Calculated properties

[ωB97M-V with measured sublimation enthalpies] reaction 1/2 [RhCl(CO)2]2(g) + 1/3 NH3(g) → Rh(s) + 2 CO(g) + 1/6 N2(g) + HCl(g) (remark: this method missed its lab check): ΔH_298K for the reaction = 0.76 eV
[CCSD(T) with measured sublimation enthalpies and rev-vdW-DF2's formation energy of the solid] reaction Ti(C6H6)2(g) + 6 Al(CH3)2Cl(g) + 9/2 H2(g) → Al3Ti(s) + 3 Al(CH3)Cl2(g) + 2 C6H6(g) + 9 CH4(g): ΔH_298K for the reaction = -6.15 eV
[ωB97M(2) with measured sublimation enthalpies] reaction 1/2 [Cu(Me-amd)]2(g) + 1/2 B2H6(g) → Cu(s) + BH2N(C(CH3)(NCH3))(CH3)(g) + 1/2 H2(g), Me-amd: N,N'-dimethylacetamidinate (remark: the same calculation in ωB97M-V missed its lab check): ΔH_298K for the reaction = -0.72 eV
[ωB97M(2) with measured sublimation enthalpies and rev-vdW-DF2's formation energy of the solid] reaction TiCpCl3(g) + 3 SiH3Cl(g) → TiSi2(s) + CpH(g) + SiCl2(g) + 2 H2(g) + 4 HCl(g) (remark: the same calculation in ωB97M-V missed its lab check): ΔH_298K for the reaction = 4.62 eV